DFT results

Formula & Space group & Case & Theory & Remark & Result \\
\hline
Ir(acac)3* on Ir(211) with 4.4 Al* per nm² & - & 1.82 nm² cell, acac: acetylacetonate & optB88-vdW//rev-vdW-DF2 & the same calculation in rev-vdW-DF2 missed its lab check on clean surfaces & adsorption energy (negative values indicate binding) -3.03 eV; adsorption energy difference from the bare surface (positive if weaker) 0.29 eV \\
AlN(0001) with H background coverage around the reaction site & - & reaction OH* + H* → H2O(g) (recombinative desorption) at two neighbouring top atoms (Al-OH and Al-H), 75% H coverage of the top-layer atoms, lateral cell area 1.00 nm² & transition-state theory on RPBE//r²SCAN+rVV10 & r2SCAN+rVV10 missed its lab check on barriers; a higher saddle may lie on the way; the products lie above the transition state & log₁₀ of the first-order rate constant for barrier crossing at 1100 °C, in s⁻¹ 5.3; log₁₀ of the first-order rate constant for barrier crossing at 1350 °C, in s⁻¹ 6.5; log₁₀ of the first-order rate constant for barrier crossing at 1600 °C, in s⁻¹ 7.3 \\
(100)-oriented Si slab with a 2×1 reconstruction and every dimer atom singly terminated by F & - & one impact of a neutral 75 eV Ar atom, normal incidence, b = 1.31 Å and 0.63 Å to Si atoms at 2.5 Å and 3.9 Å below the top respectively, Ts = 0 K, taken at maximum projectile force & PBEsol on r²SCAN geometries & not checked against measurements; one trajectory, not a mean & potential energy V (zero for the slab at rest with the projectile far away) 31.64 eV \\
perovskite BaTiO3 with 4 Nd for Ba and 4 Al for Ti in 8 formula units & - & one quasi-random cell, stress-free, space group Cc, pseudocubic axes a ≤ b ≤ c & LDA & the same calculation in r2SCAN+rVV10 missed its lab check & soft-mode wavenumber along a 160 cm-1; wavenumber of the soft transverse optical phonon polarised along b 160 cm-1; polar soft-mode frequency ωSM along c 96 cm-1; relative weight of the soft mode in the phonon part of the permittivity (E ∥ a) 0.18; relative contribution of the soft mode to the lattice dielectric constant along b 0.18; relative weight of the soft mode in the phonon part of the permittivity (E ∥ c) 0.19 \\
non-crystalline In–Ga–Zn oxide with [In]:[Ga]:[Zn] = 3:2:1 & - & Zn atom (bonded to 4 O at 1.94 to 2.04 Å), quenched, defect-free, sample ID 3 & r²SCAN with semicore states & such values missed their lab check; a learned potential made the glass & ⁶⁷Zn NMR quadrupolar coupling parameter C_Q 10.0 MHz \\
gaseous RuH(iPr-amd)(CO)2 & - & name: dicarbonyl(N,N'-diisopropylacetamidinato)hydridoruthenium & r²SCAN-D4//ωB97X-D3(BJ) & not checked against measurements & vertical IP 7.11 eV; adiabatic ionisation potential (AIP) 6.89 eV; EA_vert 0.66 eV; adiabatic electron affinity (AEA) 1.02 eV; VDE of the anion 1.69 eV \\
beta-Ga2O3 & - & Ga-site Be, q = +1 defects at 1x10^20 cm^-3 on fourfold (tetrahedral) Ga sites, ignoring scattering from mobile carriers & PBEsol (partly with r²SCAN force constants) + T-matrix and Boltzmann transport & the same calculation in r2SCAN missed its lab check on dopants that give free carriers; the defect's scattering is probably a little low & average inverse phonon lifetime due to defects at 1.5 THz 9.4 ns⁻¹; average inverse phonon lifetime due to defects at 2 THz 50 ns⁻¹; average inverse phonon lifetime due to defects at 3 THz 74 ns⁻¹; average inverse phonon lifetime due to defects at 4 THz 84 ns⁻¹; average inverse phonon lifetime due to defects at 6 THz 120 ns⁻¹ \\
interstitial Sc in amorphous Si2N2O & - & in charge state +1, mean value across supercells & r²SCAN & not checked against measurements; a learned potential made the glass; a lower path may be missing; the guest binds to a flaw of the glass in some cells; the glass settles at the lowest site, which raises the barrier & energy barrier to migrate 10 Å from the most stable site 3.96 eV \\
Pt & Fm-3m & close-packed step with a triangular microfacet (type B) between (111) terraces, no reconstruction, monolayer-high, from the (331) vicinal surface with 5.6 Å wide terraces & RPBE on rescaled PBEsol geometries & the same calculation in r2SCAN+rVV10 missed its lab check & step formation energy E_step per unit cell along the step 291 meV; formation energy per unit length of step edge 103.2 meV/Å \\
zinc-blende InP & F-43m & N on P's site next to a vacancy of P, charge -1, C1 symmetry, local vibrational mode: the 3rd highest of 3 & RPBE at r²SCAN's lattice & - & harmonic vibrational frequency (64-site supercell, single k-point) 383 cm-1 \\
Ta5N6 & P63/mcm & interstitial Ag & PBEsol on r²SCAN geometries & not checked against measurements & dissolution energy of Ag, referenced to bulk Ag 4.51 eV \\
InGaZnO4 & - & recoiling O atom, layered, Ga/Zn-ordered structure, axes b < a < c, bonded to 2 Ga and 2 Zn, 182-atom cell at 0 K, kicked along [0.54 1 0.46], 52° from pointing at a bonded neighbour, on a line that passes 1.1 Å from the In atom 4.6 Å ahead, one trajectory after a recoil of 14.3 eV & r²SCAN molecular dynamics & may be off, as a trajectory didn't conserve energy well & distance between the recoiling atom and its original site 2.57 fs into the recoil 0.33 angstrom; distance between the recoiling atom and its original site 4.29 fs into the recoil 0.55 angstrom; distance between the recoiling atom and its original site 6.03 fs into the recoil 0.76 angstrom; distance between the recoiling atom and its original site 8.78 fs into the recoil 1.07 angstrom; distance between the recoiling atom and its original site 12.74 fs into the recoil 1.48 angstrom; distance between the recoiling atom and its original site 19.26 fs into the recoil 2.08 angstrom \\
interstitial H near the interface of pseudomorphic Ge on Si(001) & - & 5.8 Å from interface 1 into the Ge, 2×Ge bonds at Q = +1, 1×Ge bonds at Q = -1, EF at Ge valence-band top, chemical potential from the isolated H2 molecule & HISS & one site in one model; not checked against measurements & defect formation energy in charge state +1 1.68 eV; defect formation energy in charge state -1 2.11 eV \\
rutile GeO2 & P42/mnm & Ge-site Cu, total spin moment of 2 μB in the -1 charge state and 1 μB in the -2 charge state & DD-r²SCAN & such values missed their lab check & structural relaxation energy of the q = -1 state from the atomic positions of the q = -2 state 0.92 eV; electron–phonon coupling strength (Huang–Rhys factor) in charge state -1, from the geometry of charge state -2 13; effective harmonic phonon energy of the q = -1 potential energy curve in the -1/-2 configuration coordinate diagram 64 meV; structural relaxation energy of the q = -2 state from the atomic positions of the q = -1 state 0.95 eV; electron–phonon coupling strength (Huang–Rhys factor) in charge state -2, from the geometry of charge state -1 13; effective harmonic phonon energy of the q = -2 potential energy curve in the -1/-2 configuration coordinate diagram 64 meV \\
amorphous gallium zinc oxide with an atomic Ga:Zn ratio of 2:1 & - & Ga atom (neighbours O at 1.79, 1.84, 1.86 and 1.92 Å; nearest metal Ga at 2.86 Å; 3.55 Å from the defect) at an O vacancy (charge +2; the missing O was bonded to 3 Ga; nearest metals Ga at 2.0 Å, Ga at 2.5 Å, Ga at 3.1 Å, Ga at 3.5 Å and Ga at 3.5 Å) & HSE06 ΔSCF on r²SCAN geometries & not checked against measurements; a learned potential made the glass; without the cell's charged background, about 0.2 eV higher per unit of positive charge & gallium 2p core-level binding energy minus its mean value in the film without defects 0.09 eV \\
gaseous Zr(NMe2)3(O2CH)⁻ & - & doublet, anion of: tris(dimethylamido)(formato)zirconium & ωB97X-D3(BJ) & the ion is at best metastable & ZPE correction 7.217 eV \\
amorphous indium zinc oxide with an atomic In:Zn ratio of 2:1 & - & O atom (bonded to 3 In and 1 Zn; to 2 In and 1 Zn without the defect; 3.84 Å from the defect) at an O vacancy (charge 0; the missing O was bonded to 4 In; nearest metals In at 1.7 Å, In at 2.4 Å, In at 2.5 Å, In at 2.8 Å and Zn at 3.7 Å) & r²SCAN & not checked against measurements; a learned potential made the glass; includes a lasting rearrangement of the glass; with the core hole its sign may differ & O 1s binding energy shift in the initial-state approximation, relative to the O mean in the pristine film 0.14 eV; O 1s binding energy shift in the initial-state approximation, relative to the same atom without the defect 0.33 eV \\
non-crystalline In–Ga–Zn oxide with [In]:[Ga]:[Zn] = 2:3:1 & - & O atom (bonded to 1 In, 2 Ga and 1 Zn at 1.91 to 2.34 Å), quenched, defect-free, sample ID 8 & r²SCAN with semicore states & such values missed their lab check; a learned potential made the glass; the sign means little, as η is near 1 & electric quadrupole coupling constant C_Q of the O-17 nucleus -1.93 MHz \\
hydroxylated monoclinic HfO2(-111) surface (2.3 terminal OH/nm², 2.3 bridging OH/nm²) & - & surface Hf atom (bonded to 6 O, and to Cl of the adsorbate; 1.5 Å below the adsorbate-free surface's top heavy atom; one of 2 alike) beside reacted SiMe2Cl2 (split into C2H6ClSi (on Hf and O) and Cl (on Hf)), coverage = 0.76/nm2 & PBEsol ΔSCF on r²SCAN+rVV10 geometries & its lab check passed, but had no case like this; other products may be lower; less sure for a transition metal in a compound & XPS chemical shift of Hf 4f7/2 from the substrate component 0.08 eV \\
polar o-HfO2 co-doped on the cation sublattice with Ba (3.12%) and W (3.12%) & - & stress-free, single Hf30BaWO64 special quasirandom structure, lowest-barrier path found without constraints for polarization reversal in 32 formula units & HSE06 on r²SCAN+rVV10 geometries & - & theoretical energy gap (at the transition state) 4.32 eV \\
Ru(CO)4* + O* → Ru(CO)3* + CO2* on Ru(0001) (10.1 O/nm² precoverage) & - & supercell area of 1.59 nm² & r²SCAN+rVV10//rev-vdW-DF2 & the same calculation in rev-vdW-DF2 missed its lab check on clean surfaces' barriers; a ligand is bound by another atom than usual; the barrier may be too high, as the path starts above the reactants' lowest state; the barrier may be too low, as DFT didn't follow the whole path; DFT didn't follow the whole path & activation energy relative to the separately adsorbed reactants 2.29 eV \\
S replacing O near the interface of amorphous HfO2 on a single MoS2 layer & - & at a depth of 1.4 Å in amorphous HfO2 from interface 2, 3-fold coordinated by Hf & HSE06+D3(BJ) & one site in one model; a metastable level; a nearby site is lower; a lower state of another sort isn't counted; includes a wider rearrangement of the stack; this method missed its lab check & vertical +3 → +2 transition level above the valence band maximum of monolayer MoS2 1.16 eV; E(q = +2, geometry of q = +3) − E(q = +2, relaxed geometry) 0.86 eV; mass-weighted distortion ΔQ (+3/+2) 4.5 amu^½ Å \\
non-crystalline In–Ga–Zn oxide with [In]:[Ga]:[Zn] = 10:1:1 & - & In atom (with a share of the trapped electrons; neighbours O at 2.20, 2.29, 2.30, 2.37 and 2.38 Å; nearest metal Ga at 2.80 Å; 2.0 Å from the defect) at an O vacancy with one H 3.3 Å away (charge -1; as H on metal; the missing O was bonded to 2 Ga and 1 Zn; the metals nearest to the vacant site are Ga at 1.6 Å, In at 2.0 Å, Ga at 2.2 Å, Zn at 3.3 Å and In at 3.7 Å) & r²SCAN & a learned potential made the glass; it may ionize in a larger cell; metals trap two of the electrons, and in HSE06 such forms are almost never as stable as charge +1; includes a lasting rearrangement of the glass & Δns in the atomic sphere relative to the same atom without the defect 0.10 \\
adsorbate-free Y2O3(111) (bixbyite) & - & reaction Y* + 3 Hacnac(g) → Y vacancy holding 3 H + Y(acnac)3(g) (acnac = 4-iminopent-2-en-2-olate) at a top Y atom (originally bonded to 5 O), 1.94 nm² supercell & r²SCAN+rVV10 & this method missed its lab check on which materials etch & energy of the overall reaction per atom removed -0.62 eV \\